crystal, system, functional, remark, lower limit of log10 of the uptake rate on Mo(110) over that on SiO2 (550 °C), upper limit of log10 of the uptake rate on Mo(110) over that on SiO2 (550 °C)
clean Mo(110) surface versus an a-SiO2 surface with 4.1 OH groups per nm², "initial uptake of MoOCl4 after the inhibitor pyridine (100 Pa; a full layer wherever it stays), gas-phase precursor at a pressure of 10 Pa", transition-state theory on rev-vdW-DF2//r²SCAN+rVV10 (no better than guessing on published processes), "this method missed its lab check on sticking probabilities; first steps on ideal surfaces, not a film's selectivity; one patch of a glass that a learned potential made; the limits are for a further step that takes 1 s or no time; the slab has a lower form; this approach missed its lab check on selectivity; uptake on Mo(110) may be too high", -2.4, 3.2